DFT results

Q: What does r²SCAN on HSE06 geometries give for a nearest-neighbor Ti_Hf–Zr_Hf pair in monoclinic hafnia (#14) (charge -1, spin 1/2, about C1 symmetry, nucleus: Ti with 7 O at 2.03 to 2.32 Å, part of the defect and with the most spin)?
A: The net spin within the atom's Voronoi cell is 0.879 electrons.

Q: What does DFT-HSE06 give for a C dangling bond (backed by three Si) near the interface of Al2O3 on 4H-SiC(0001) (0.9 Å into the 4H-SiC from interface 2, the C face, (000-1), of 4H-SiC against Al2O3, total charge +1, reaction: among the atoms of C-H + H on an anion, a step that breaks C-H, C-Al, O-Al and O-H and forms C-H, C-H, O-Al, Al-O, O-Al, Al-H and Al-O) (remark: one path at one site in one model; not checked against measurements)?
A: The reactant-state energy relative to the isolated neutral dangling bond, a gas-phase H2 molecule and a hole at the top of the 4H-SiC valence band is -3.60 eV and the final-state energy vs. isolated neutral dangling bond + H2(g) + hole at the VBM of 4H-SiC is -2.66 eV.

Task: estimate the r²SCAN+rVV10 result for the band of the antisymmetric C-H stretch of CH3 bonded to N (4 modes per cell) at the reacting site after the step SiMe3(NMe2) → SiMe3* + NMe2* on pristine Cu(110) (lateral cell size 1.1 nm²) (remark: the product may have lower forms).
Answer: average interatomic distance in the bonds that stretch 1.099 Å and bond-projected interatomic force constant in Cartesian coordinates 27.7 eV/Å²

Task: estimate the rev-vdW-DF2 result for the band of the bend of OH bonded to two Zr (the highest in wavenumber of 4 such; 4 modes per cell) on hydroxylated (001) surface of monoclinic ZrO2 with 7.5 bridging OH groups per nm² (lateral cell size 1.1 nm²) (remark: such values missed their lab check in r2SCAN+rVV10).
Answer: intensity-weighted band centre (harmonic) 1028 cm-1

Q: What does LAK on r²SCAN geometries give for an O atom (bonded to 1 In, 1 Ga and 2 Zn; to 1 In, 1 Ga and 1 Zn without the defect; 2.25 Å from the defect) at an O vacancy holding one H (charge -1; as H on metal; the missing O was bonded to 2 In, 1 Ga and 1 Zn; nearest metals Zn at 2.0 Å, Ga at 2.1 Å, In at 2.3 Å, In at 2.5 Å and In at 3.2 Å) in amorphous mixed oxide of indium, gallium and zinc in the atomic proportions 3:1:1 (remark: such values missed their lab check; a learned potential made the glass; it may ionize in a larger cell; metals trap two of the electrons, and in HSE06 such forms are almost never as stable as charge +1)?
A: The nuclear quadrupole coupling constant C_Q of ¹⁷O is 2.90 MHz.

Task: estimate the DFT-r2SCAN result for an Ge-backed O dangling bond (one Ge neighbour) near the GeO2/Ge(110) interface (1.8 Å into the amorphous GeO2 from interface 1, total charge 0, reaction: O-H → bare O + H in a nearby bond) (remark: one path at one site in one model; only H's modes are counted; not checked against measurements).
Answer: ZPE correction to the forward barrier (H) -0.164 eV, ZPE correction to the forward barrier (D) -0.116 eV, zero-point vibrational energy correction to the reverse activation barrier, ordinary hydrogen (¹H) -0.070 eV, ZPVE correction to the reverse reaction barrier with D -0.050 eV, zero-point energy contribution to ΔE of reaction, with hydrogen -0.093 eV and ZPE correction to ΔE_rxn with D in place of H -0.066 eV

Task: estimate the DFT-r2SCAN result for W_i in amorphous GeS2 (0 charge state, average over supercells) (remark: a learned potential made the glass; the guest binds to a flaw of the glass in some cells).
Answer: Bader atomic charge of W at the migration starting point 1.81 e, total magnetisation at the starting point of the migration path 0.0 μB, NN distance of W (initial state, IS, of the migration path) 2.17 Å and elastic strain energy of the glass network at the start of migration 7.25 eV

Q: What does rev-vdW-DF2 give for the reaction Zr(MeCp)* → Zr* + (MeCp)* on Al-terminated D023-ZrAl3(110) (remark: this method puts whole depositions too far uphill)?
A: The surface reaction energy ΔE, each adsorbate in its own cell is 1.95 eV.